DFT results

Task: estimate the r2SCAN+rVV10 result for Sn2SeCl2 (R-3m).
Answer: formation energy per atom -0.82 eV per atom

Task: estimate the r2SCAN+rVV10 result for RbTlHfS3 (P2_1/m, #11).
Answer: formation energy per atom -1.45 eV per atom